* a-SiO2 (4.1 F/nm²), etch step (*O)2SiF2 + HF(g) + HF(g) → (*O)SiF3 + *OH + HF(g) (HF breaking the Si-O back bond, with a second HF as the proton's relay; once the site has reacted with 1 HF), at the Si that starts bonded to F at 1.56, F at 1.57, O at 1.60 and O at 1.60 Å, whose 1.60 Å bond breaks, 1.45 nm² cell: r2SCAN+rVV10 (remark: not checked against measurements; one patch of a glass that a learned potential made; one site of one small amorphous model; the surface is metastable, as it has a lower form) combined adsorption energy E_ads of both molecules in the pre-reaction complex (negative if favourable) -1.00 eV, reaction energy ΔE_r (free reactants → free products) -0.73 eV, reaction energy ΔE_r (free reactants to adsorbed products, desorption excluded) -1.15 eV, energy required to desorb the volatile reaction product 0.42 eV